DFT results

interstitial H in amorphous In-Ga-Zn oxide (In:Ga:Zn = 2:3:1), mean over sites; hybrid DFT (HSE06) (remark: a learned potential made the glass; not checked against measurements; only 13 of 32 sites gave a value; in r2SCAN it would probably ionise first at some sites; a larger cell would probably lower r2SCAN's barrier at some sites); lowest single-hop barrier (charge -1, from H on metal to a hydroxyl) 1.15 eV
2H-molybdenum disulphide, tungsten interstitial defect; DD-RSH-CAM (remark: a lower state may be missing; spin-orbit coupling matters here, and is left out; less sure for a partly filled d or f shell; a charge may not be stable; this method missed its lab check); transition level above valence band (-1/-2) 1.32 eV; transition level below conduction band (-1/-2) 0.14 eV
gaseous RuEt, name: ethylruthenium; PBE0-D3(BJ)//ωB97X-D3(BJ) (remark: not checked against measurements; a species has a lower, rearranged form); vertical ionization energy 7.26 eV; adiabatic ionization energy (the cation is rearranged) 6.70 eV; vertical electron affinity 0.59 eV; adiabatic electron affinity 0.61 eV
dried amorphous SiO2 surface exposing strained Si sites (free OH density 1.4 nm⁻²), reaction SiH3Me → SiH2Me* + H* (opening one of the surface's Si-O bonds; SiH3Me = methylsilane), 1.45 nm² surface unit cell; optB88-vdW//r²SCAN+rVV10 (remark: r2SCAN+rVV10 missed its lab check on barriers; one patch of a glass that a learned potential made; the slab has a lower form); activation barrier (from the adsorbed state) 0.34 eV; transition-state energy (relative to the separated reactants) -0.21 eV
gaseous AlCl2, name: aluminium dichloride; CCSD(T)//ωB97X-D3(BJ) (remark: not checked against measurements); vertical ionization energy 8.79 eV; vertical electron affinity 1.87 eV; adiabatic electron affinity 2.35 eV; anion vertical detachment energy 2.88 eV
H adsorbed on clean Cu(110), coverage 1.4 nm⁻², surface unit cell of 0.72 nm²; r²SCAN+rVV10 (remark: from a provisional projection); mean ICOHP of the intact back bonds to Cu before the modification (surface Cu bonded to 1 H of the added atoms) -0.89 eV; mean ICOHP of the intact back bonds to Cu after the modification (surface Cu bonded to 1 H of the added atoms) -0.81 eV
Mo(CO)6 on the bare TiN(100) surface, associative (non-dissociative) adsorption at 0.86 nm⁻²; r²SCAN+rVV10; net Bader charge on the adsorbate -1.30 e; work function change on adsorption 1.04 eV
adsorbed H atom on Rh(111) in the presence of preadsorbed ethylcyclopentadienyl (2.5 nm⁻²), 1.57 nm² surface supercell; r²SCAN+rVV10//rev-vdW-DF2 (remark: the same calculation in rev-vdW-DF2 missed its lab check on clean surfaces; the slab's lower magnetic state isn't used; the clean surface's cell may differ in width); change in adsorption energy from the clean surface (positive if weaker) 0.11 eV
gaseous Si5H12⁺, doublet, cation of: neopentasilane; ωB97X-D3(BJ); Hirshfeld charge on the central Si atom 0.10 e; least positive Hirshfeld charge on one silyl ligand 0.18 e; most positive Hirshfeld charge on one silyl ligand 0.27 e; Hirshfeld spin population on the central Si atom 0.40; lowest Hirshfeld spin population on one silyl ligand 0.03; highest Hirshfeld spin population on one silyl ligand 0.27
the reaction SiCl(CH3)3* → Si(CH3)3* + Cl* on Ru(0001); RPBE//rev-vdW-DF2; energy of the transition state relative to the gas-phase reactant 1.14 eV
gaseous RhCp(CO)(SMe2)⁺, doublet, cation of: carbonyl(cyclopentadienyl)(dimethyl sulfide)rhodium; ωB97X-D3(BJ); Hirshfeld charge on the Rh atom 0.32 e; Hirshfeld charge on the cyclopentadienyl ligand 0.24 e; Hirshfeld charge on the carbonyl ligand 0.07 e; Hirshfeld charge on the dimethyl sulfide ligand 0.38 e; Hirshfeld spin population on the Rh atom 0.60; Hirshfeld spin population on the cyclopentadienyl ligand 0.29
a 4-atom Bi cluster on bare tetragonal W2N(001), of the β-Mo2N type, lowest heaped or upright form; DFT-PBEsol (remark: the surface is metastable, as it has a lower form); shortest Bi-Bi distance within the cluster 2.75 Å; shortest distance to a surface W atom 2.91 Å; net Bader charge on the cluster -0.45 e; net Hirshfeld spin moment on the cluster 0.0 μB; adhesion energy against the free cluster frozen in this shape (positive if bound) 7.48 eV
CuAu-I ordered In0.5Ga0.5As in No. 115, diffusion of the Sb(As)-v(As) complex, an ordered alloy, path: the lowest for long-range travel, charge +1; hybrid DFT (HSE06) (remark: not checked against measurements); migration barrier 2.70 eV
Ga/1T-PtS2 monolayer with one upper-face S monovacancy (one Ga atom, no substrate); RPBE on r²SCAN+rVV10 geometries (remark: the same calculation in r2SCAN+rVV10 missed its lab check; may not be converged; a lower state that displaces an atom of the sheet isn't counted); binding energy (at its deepest site, against the free atom, positive if bound) 1.94 eV; energy relative to an adatom on the pristine sheet (at its deepest site) -0.68 eV
reaction Sc(Me-amd)3(g) → Sc(s) + 3 C2H4(g) + 6 HCN(g) + 9/2 H2(g), Me-amd: N,N'-dimethylacetamidinate; RPBE//rev-vdW-DF2 (remark: this method missed its lab check, putting depositions too far uphill); electronic reaction energy 13.60 eV; reaction free energy with each gas at 1 bar (200 °C) 3.36 eV; reaction free energy with each gas at 1 bar (300 °C) 1.57 eV; reaction free energy with each gas at 1 bar (400 °C) -0.23 eV
gas-phase dissociative electron attachment e⁻ + GeMe2(OMe)2 → GeMe2(OMe) + OCH3⁻; PBE0-D3(BJ)//ωB97X-D3(BJ) (remark: not checked against measurements); thermochemical threshold energy at 0 K 2.44 eV